NHN adsorbed on Rh(111) by RPBE//rev-vdW-DF2 (remark: the same calculation in rev-vdW-DF2 missed its lab check) -> energy of formation from NH₃(g) and H₂(g) 2.27 eV
CHNH/W(110) by RPBE//rev-vdW-DF2 (remark: the same calculation in rev-vdW-DF2 missed its lab check) -> formation energy (gas-phase references: CH₄, NH₃, H₂) 0.49 eV
amorphous In₂O₃ containing an O_i defect, at a site where it rests at charge 0 as a peroxide ion, with O bonded to In at 2.16 Å, In at 2.22 Å, and O bonded to In at 2.11 Å, In at 2.33 Å, In at 2.53 Å, Fermi level at the conduction band minimum, against ½O2 by hybrid DFT (HSE06) (remark: a learned potential made the glass; not checked against measurements, and a related check on crystals missed; one site in one model) -> charged-state formation energy (q = 0) 0.83 eV, charged-state formation energy (q = -2) 0.26 eV
one added water molecule (whole or as two hydroxyls) in amorphous InGaZnO4 of low density (5.24 g/cm³), at a site beside a void where it rests at charge 0 as two hydroxyls, with O bonded to Zn at 2.11 Å, In at 2.19 Å, Zn at 2.23 Å, and O bonded to Zn at 1.95 Å, Zn at 1.95 Å, Fermi level at the conduction band minimum, against water vapour by HSE06 (relaxed in HSE06) (remark: a learned potential made the glass; not checked against measurements, and a related check on crystals missed; without dispersion; one site in one model) -> charged-state formation energy (q = 0) -1.00 eV
cyclo[C(CHCH3)CCHCHCH] adsorbed on Ni/Si-terminated NiSi(111) by rev-vdW-DF2 (remark: this method missed its lab check) -> energy of formation from CH₄(g) and H₂(g) 6.25 eV
self-trapped holes (a peroxide at charge +2) in amorphous In-Ga-Zn oxide (In:Ga:Zn = 2:1:2), on atoms within a few Å of an O site at the top of the valence band, originally bonded to In at 2.06 Å, In at 2.08 Å, Zn at 2.09 Å, Zn at 2.20 Å, Fermi level at the conduction band minimum, against the perfect film by DD-PBE0 (remark: a learned potential made the glass; not checked against measurements, and a related check on crystals missed; a single hole may be bound too weakly; one site in one model; a lower form of another sort isn't counted) -> charged-state formation energy (q = +1) 2.27 eV
H adatom on I-precovered, Si-terminated CoSi₂(111) (7.2 I/nm²), 1.12 nm² cell by optB88-vdW//rev-vdW-DF2 (remark: the same calculation in rev-vdW-DF2 missed its lab check on clean surfaces) -> ΔEf (vs. H₂(g)) -0.20 eV, shift in adsorption energy vs. the clean surface (positive if weaker) 0.11 eV
molybdenum complex Mo(cyclo-CCHCHCHCH)(CH₂CHCH₂)(CO)₂ adsorbed on the (321) face of Mo by optB88-vdW//rev-vdW-DF2 (remark: the same calculation in rev-vdW-DF2 missed its lab check) -> E_f (vs. Mo(s), CH₄(g), H₂O(g), H₂(g)) 6.95 eV